DFT results

TiB2 [P6/mmm], dissolved La, rich limits set by the pure elements or spontaneous vacancies, ignoring other compounds by RPBE on r2SCAN geometries (remark: the same calculation in r2SCAN missed its lab check; may not be converged with the cell's size; this route is in doubt) -> activation energy for Ti-vacancy-mediated diffusion at equilibrium under Ti-rich conditions, referenced to the most stable site 10.13 eV, B-rich equilibrium activation enthalpy of diffusion via V_Ti, with its most stable site as the zero of energy 7.02 eV
cubic RuTi [Pm3̄m], Hf dissolved, element-rich limits at μ_i = μ_i(pure element) or where a vacancy formation energy reaches zero, other compounds neglected by r²SCAN (remark: this method missed its lab check) -> Ru-rich equilibrium activation enthalpy of diffusion via V_Ti, with its most stable site as the zero of energy 4.84 eV, activation energy for Ti-vacancy-mediated diffusion at equilibrium under Ti-rich conditions, referenced to the most stable site 6.53 eV